Within optB86b-vdW on r²SCAN geometries, Ge migration by the vacancy mechanism in ZrC in Fm-3m (on Zr's site, paired with a vacancy of Zr) (remark: not checked against measurements) is found to have a solute-vacancy binding energy (positive if they attract) of 2.88 eV.
the reaction SiH3N(CH3)2* → N(CH3)2* + SiH3* on Si-terminated IrSi(011) (axes b < a < c) precovered with 19.1 Ir per nm² (1.57 nm² cell) was studied in RPBE//rev-vdW-DF2 (remark: only an estimate, as no saddle converged; a reactant or product has no intact minimum; the clean surface's value is doubtful; further bonds break past the saddle), where its energy of the transition state less that on the clean surface, both relative to the gas equals -0.10 eV.
Within r2SCAN meta-GGA, vacancy-mediated Ir diffusion in wolfram (W) in Im-3m (W-site substitutional–vacancy pair, vacancy also on the W site) (remark: not checked against measurements) is found to have a migration barrier (in all three dimensions) of 1.82 eV, a top of the highest hop in which the guest moves (above the lowest guest-vacancy pair) of 1.36 eV and a solute-vacancy binding energy (positive if they attract) of 0.76 eV.
Within HSE06 on r²SCAN geometries, a Ga atom (bonded to 4 O; to 5 O without the defect; 2.36 Å from the defect) at an O vacancy (charge +2; the missing O was bonded to 3 Ga; nearest metals Ga at 2.4 Å, Ga at 2.5 Å, Ga at 2.7 Å, Ga at 3.1 Å and Ga at 3.7 Å) in amorphous Ga2O3 (a-Ga2O3) (remark: such values missed their lab check; a learned potential made the glass; includes a lasting rearrangement of the glass) is found to have a quadrupole coupling C_Q of ⁷¹Ga of 17.2 MHz.
Within DFT-LDA, an α-In2Se3-type monolayer of Ga2Se3 (at +1% biaxial strain, in a form with both metals fourfold, on the polar form's lattice) (remark: not checked against measurements) is found to have an energy relative to the polar form of 79.14 meV per 5-atom cell.
A complex of an Y atom occupying a Ge lattice site and a vacant O site in quartz-type germanium(IV) oxide (charge 0, spin 1/2, about C1 symmetry, nucleus: O with 2 Ge at 1.77 to 1.78 Å and 1 Y at 2.90 Å, 1.78 Å from the atom with the most spin) was studied in r²SCAN on HSE06 geometries (remark: this charge is never the stable one), where its quadrupole coupling eQVzz/h of ¹⁷O equals -6.07 MHz and its net spin on the atom (in its Voronoi cell) equals 0.099 electrons.
F on O's site next to Ge on La's site in hexagonal La2O3 in P-3m1 (charge -1, spin 1/2, on the O site with 4 La at a mean 2.39 Å, about C1 symmetry, nucleus: La with 7 O at 2.35 to 2.81 Å, 3.9 Å from the atom with the most spin) was studied in HSE06 hybrid DFT (remark: this charge is never the stable one; the isotropic part lacks core polarization), where its isotropic ¹³⁹La hyperfine coupling a equals 15.8 MHz and its axial ¹³⁹La hyperfine coupling b (A∥ = a + 2b) equals 1.91 MHz.
Cleavage along a (111) plane doped with Sc at Rh sites in elemental rhodium (Rh) in Fm-3m (4.0 Sc atoms/nm² (1 per 4 primitive surface cells), charge-neutral supercell, cleaved between atomic layers 2.19 Å apart) was studied in RPBE on rescaled r²SCAN geometries (remark: the same calculation in r2SCAN missed its lab check; may be of another magnetic state), where its change in the relaxed work of separation per Sc atom (its segregation energy from the crystal to the new surface, negative if it embrittles) equals -0.17 eV and its relative change in the relaxed work of separation (from the pure crystal's) equals -2.9 %.
An O atom (bonded to 3 In; to 4 In without the defect; 3.81 Å from the defect) at interstitial H (charge +1; as a hydroxyl; nearest metals In at 2.3 Å, In at 2.6 Å, In at 2.7 Å, In at 2.9 Å and In at 3.3 Å) in amorphous multicomponent oxide with In, Ga and Zn cations in a mole ratio of 3:1:1 was studied in r2SCAN meta-GGA (remark: not checked against measurements; a learned potential made the glass; includes a lasting rearrangement of the glass; without the cell's charged background, about 0.2 eV higher per unit of positive charge; with the core hole its sign may differ), where its initial-state O 1s binding-energy shift (relative to its element's mean in the defect-free film) equals -0.67 eV and its initial-state O 1s binding-energy shift (relative to the same atom without the defect) equals -0.63 eV.
Within TASK on r²SCAN+rVV10 geometries, a shorted capacitor of polar (Pca21) Hf0.5Zr0.5O2 (001) on Ti-ended TiN(111) and under Nb-ended NbN(111) (8 cation planes thick, ordered alloy, rock-salt TiN and rock-salt NbN strained to fit the film, abrupt single-domain model, polarization counted from cubic fluorite, polarized toward the top interface) (remark: not checked against measurements; an electrode reconstructed) is found to have an out-of-plane electric field in the film (negative if it opposes the polarization) of -4.0 MV/cm.
the silylation channel of the gas-phase GeH4 + Si2Cl6 reaction leading to GeH3SiCl3 + SiHCl3 was studied in ωB97X-D3(BJ), where its reaction entropy at 298 K and 1 bar equals 35.3 J/(mol K) and its zero-point contribution to the reaction enthalpy equals 4.1 kJ/mol.
Within r²SCAN + T-matrix and Boltzmann transport, Be on Sn's site in rutile SnO2 in P42/mnm (charge -2, Be relaxed off the site, no free-carrier scattering, 1e20 defects/cm³) (remark: this method missed its lab check on dopants that give free carriers; the defect's scattering is probably a little low) is found to have a mean phonon-defect scattering rate (1.5 THz) of 4.7 ns⁻¹, a mean phonon-defect scattering rate (2 THz) of 17 ns⁻¹, a mean phonon-defect scattering rate (3 THz) of 88 ns⁻¹, a mean phonon-defect scattering rate (4 THz) of 96 ns⁻¹, a mean phonon-defect scattering rate (6 THz) of 150 ns⁻¹ and a mean phonon-defect scattering rate (8 THz) of 120 ns⁻¹.
Within ωB97M-V/C-PCM//B3LYP-D4, the Si-Si bond of Si(OH)2-Si on an edge of an H-terminated ten-atom silicon cluster (a (100) surface model), oxidized by H2O2 in the presence of F⁻ in water (stepwise oxidation by 1 molar preassociated etchant with 3 added explicit waters) (remark: this method missed its lab check; the change with temperature is unreliable) is found to have a log10 of the Eyring rate per bond in s⁻¹ (80 °C, 1 mol/L of preassociated etchant) of 2.8.
Within ωB97M-V//r²SCAN+rVV10, NH2 at the mono-Cl-terminated Ge(111) surface, one Cl per topmost Ge (molecularly adsorbed at 0.80 per nm²) (remark: not checked against measurements; distant slab atoms move, so it may depend on the cell's size) is found to have an adsorption energy (negative if bound) of -0.98 eV.
Within r²SCAN ΔSCF, the metal atom (of those within 4 Å) whose 1s level changes most at an O vacancy (charge +2) in amorphous In-Ga-Zn oxide (In:Ga:Zn = 1:4:1) (remark: not checked against measurements; a learned potential made the glass; without the cell's charged background, about 0.2 eV higher per unit of positive charge; most sites include a lasting rearrangement of the glass) is found to have a core-level Zn 2p binding-energy shift (relative to its element's mean in the defect-free film, lowest of 8 sites where that is Zn) of -0.22 eV and a core-level Zn 2p binding-energy shift (relative to its element's mean in the defect-free film, highest of 8 sites where that is Zn) of 1.03 eV.
A Re atom occupying a Si lattice site in β-trisilicon tetranitride in P63/m (charge +2, spin 1/2, about Cs symmetry, nucleus: N with 2 Si at 1.77 to 1.79 Å and 1 Re at 1.85 Å, 1.85 Å from the atom with the most spin) was studied in HSE06 hybrid DFT, where its principal ¹⁴N hyperfine value (smallest in size) equals 0.28 MHz, its principal ¹⁴N hyperfine value (middle in size) equals -5.52 MHz, its principal ¹⁴N hyperfine value (largest in size) equals -7.49 MHz and its core-polarization part of the isotropic ¹⁴N hyperfine coupling equals -0.04 MHz.